Calculated properties

reaction Ru(C2H5)Cp(CO)2* + O* → Ru(CH3CH)Cp(CO)2* + OH* on Ru(0001) precovered with 5.0 O per nm², supercell area of 1.59 nm² by optB88-vdW//rev-vdW-DF2 (remark: the same calculation in rev-vdW-DF2 missed its lab check on clean surfaces' barriers; the clean surface's cell may differ in width) -> transition-state energy relative to that on the clean surface, both referenced to the gas phase 0.96 eV
the reaction Mo((CH3)3CN)2(N(CH3)2)2* → Mo(CH3C(CH2)(CH3)N)((CH3)3CN)(N(CH3)2)2* + H* on Mo(110) precovered with 24.0 B per nm², 1.75 nm² cell by r2SCAN+rVV10//rev-vdW-DF2 (remark: the same calculation in rev-vdW-DF2 missed its lab check on clean surfaces' barriers; the search may have missed a lower arrangement of the layer; it binds differently on the clean surface) -> transition-state energy relative to that on the clean surface, both referenced to the gas phase 2.01 eV
HCl* → Cl* + H* on N-precovered Rh(111) (6.0 N/nm²), supercell area of 1.01 nm² by rev-vdW-DF2 (remark: this method missed its lab check on clean surfaces' barriers; the layer has a lower arrangement that the search missed; the layer rearranges into a lower form than its reference; the clean surface's value is doubtful) -> transition-state energy relative to that on the clean surface, both referenced to the gas phase -0.15 eV
CH₃C(O)O* dissociation to CH₂C(O)O* + H* on O/Ir(111) with 9.7 O atoms/nm², supercell area of 1.03 nm² by RPBE//rev-vdW-DF2 (remark: the barrier may be too high, as the path starts above the reactants' lowest state; the layer rearranges into a higher form than its reference, and a lower one may exist; the search may have missed a lower arrangement of the layer) -> transition-state energy relative to that on the clean surface, both referenced to the gas phase 1.45 eV
the reaction Cu(dmap)2* → Cu(CH3N(CH3)CH2CH(CH2)O)(dmap)* + H* on Al-terminated θ-CuAl2(001) precovered with 1.6 dmap per nm², 1.83 nm² cell, dmap: 1-dimethylamino-2-propoxide by optB88-vdW//rev-vdW-DF2 (remark: the same calculation in rev-vdW-DF2 missed its lab check on clean surfaces' barriers; the surface itself rearranges; the layer rearranges into a higher form than its reference, and a lower one may exist; a lower path, on which other bonds change too, may exist; it binds differently on the clean surface) -> transition-state energy relative to that on the clean surface, both referenced to the gas phase 1.73 eV